| crystal | space group | system | method | remark | result | observed |
|---|---|---|---|---|---|---|
| monoclinic VO2F(010) slab | Cc | - | r²SCAN | - | surface formation energy 0.42 J/m2 | - |
| SrTa4O8 | Pmm2 | - | r²SCAN | - | bulk modulus K 186 GPa | - |
| monoclinic TiPd3O8 | Pm | - | r²SCAN | - | volume per atom 11.6 Å^3/atom | - |
| trigonal ScGeS3 | P-31m | - | HSE | - | calculated smallest valence-to-conduction band separation at the same k-point 1.76 eV | - |
| rhombohedral Tl6TeO12 | R-3 | temperature: 300 | Boltzmann equation in r2SCAN | - | r2SCAN BTE mode-averaged phonon linewidth normalized by frequency at room temperature 3.53 %; Wigner coherence term as a fraction of the total lattice thermal conductivity at room temperature (r2SCAN, Boltzmann transport) 14.40 % | - |
| orthorhombic AlZnNaS3 | Pmn21 | - | r2SCAN, of the electrons alone, at long wavelengths | - | optical anisotropy Δn 0.056; refr. index 2.073 | - |
| tetragonal Nb2NiO6 | P42/mnm | - | r2SCAN+U | - | volumetric mass density 5.55 g cm⁻³; E_hull (compound itself excluded from the hull) 30 meV atom⁻¹ | - |
| GeSi8As7 | P2/m | - | HSE | - | calculated VBM–CBM gap 1.91 eV | - |
| ferroelectric LiNbO3 | R3c | - | r²SCAN | - | static relative permittivity 34.2 | static permittivity 28 (single crystal, 298 K, component along modulating field) |
| monoclinic V4HfMg12O18 | P2/m | - | r2SCAN+U | - | volumetric mass density 4.65 g cm⁻³; E_hull (compound itself excluded from the hull) 34 meV atom⁻¹ | - |
| tetragonal Mg2GeO4 | I-42d | - | HSE | - | calculated smallest valence-to-conduction band separation at the same k-point 5.16 eV | Mg2GeO4 (spinel, Fd-3m): optical gap 5.1 eV (film, spectroscopic ellipsometry) |
| tetragonal InNb3 | P4/mmm | - | r²SCAN | - | volumetric mass density 8.67 g cm⁻³; E_coh 5.51 eV per atom; DOS(EF) 0.542 per eV per atom | - |
| tetragonal Ni2MgO4 | P4122 | - | r2SCAN+U | - | maximum local magnetic moment 1.66 Bohr magnetons; saturation magnetization 0.34 T; magnetic energy difference ΔE = E_other − EFM (lowest-energy other order) 1 meV per magnetic atom | - |
| monoclinic Mo2SnO6 | P21/c | - | r2SCAN+U | - | bulk modulus K 229 GPa | - |
| triclinic Zr7Ca2O16 | P-1 | - | r²SCAN | without LO-TO splitting | highest phonon wavenumber at q = 0 (without LO–TO splitting) 752 cm⁻¹ | - |
| monoclinic NaTiO5As | P21/c | - | HSE06+D3 | - | calculated VBM–CBM gap 4.98 eV | - |
| orthorhombic In2Se3 | Cmc21 | - | r2SCAN+rVV10 | - | volumetric mass density 5.94 g cm⁻³; E_hull (compound itself excluded from the hull) -20 meV atom⁻¹; E_coh 3.35 eV per atom | In2Se3 (phase not stated): density 5.7 g/cm³, cohesive energy 3.05 eV per atom (heats of formation) |
| orthorhombic VAg2LiS4 | Pmn21 | - | r²SCAN | - | calculated VBM–CBM gap 0.96 eV | - |
| cubic Y3CaSe4 | Pm-3m | - | r2SCAN, with independent particles | - | k (film, λ = 248 nm) 1.17; n_film(248 nm) 2.78 | - |
| tetragonal NbZr4N2 | I4/mmm | spin-orbit: if heavy | linear response in r2SCAN | - | r2SCAN electron-phonon coupling constant λ including any spin-orbit correction 1.37 | - |
| triclinic AlGaCd2Ag2Te3Se3 | P1 | - | r²SCAN | - | bulk modulus K 48 GPa | - |
| K7CaSc(CN2)6 | R3m | temperature: 300 | Boltzmann equation in the hybrid HSE06 | - | phonon ⟨Γ/ω⟩ at room temperature (HSE06, BTE) 8.75 % | - |
| monoclinic Ti5Mg2N7 | C2/m | - | r2SCAN, for the best-conducting or the mean polarisation | - | energy of the first plasmon for the polarisation of highest conductivity or averaged over polarisations 1.86 eV | - |
| hexagonal SnPt2Th | P63/mmc | - | r²SCAN | - | volume per atom 21.6 Å^3/atom | - |
| orthorhombic CaSiN2(100) slab | Pna21 | - | r²SCAN | - | E_vac − E_VBM 3.47 eV | - |
| cubic Cu3Sb | Fm-3m | - | r²SCAN | - | volumetric mass density 8.84 g cm⁻³; E_hull (compound itself excluded from the hull) 210 meV atom⁻¹; E_coh 3.35 eV per atom; DOS(EF) 0.26 per eV per atom | - |
| Al2O(TeO3)2 | P-3m1 | - | HSE | - | calculated smallest valence-to-conduction band separation at the same k-point 5.31 eV; calculated Eg (with SOC) 5.18 eV | - |
| cubic FeYLiH6 | F-43m | - | r²SCAN | - | bulk modulus K 77 GPa | - |
| tetragonal AlCuSi2P4 | I-4 | - | r²SCAN | - | electronic contribution to the dielectric constant from r2SCAN 10.42 | - |
| wurtzite InAs | - | - | G₀W₀@r2SCAN (with r2SCAN's spin-orbit coupling added) | - | minimum vertical band gap from one-shot GW with spin-orbit coupling 0.30 eV; smallest vertical gap minus band gap by single-shot GW including spin-orbit effects 0.00 eV | - |
| monoclinic Cr12O17S | P2/c | - | r2SCAN+U | - | volumetric mass density 5.09 g cm⁻³; E_hull (compound itself excluded from the hull) 55 meV atom⁻¹ | - |
| orthorhombic NiCoZr2GeSb(100) slab | I212121 | nonmagnetic calculation | r²SCAN | - | surface formation energy 1.97 J/m2 | - |